First-principles data

| formula | symmetry | case | method | remark | fraction of the adsorbate-free film's ballistic conductance along the same lattice direction |
|---|---|---|---|---|---|
| tantalum monoarsenide | I4₁md, tetragonal | freestanding (001) thin film (t = 1.17 nm), non-symmetric slab, 8 layers of atoms, tantalum-terminated upper face decorated with ordered nitrogen adatoms (8.4 nm⁻²), at 300 K, current parallel to the less resistive <100> axis in the film plane | r²SCAN | not checked against measurements; for the clean film: a lower magnetic state may have been missed; for the clean film: magnetic here, unlike the bulk, perhaps spuriously | 1.36 |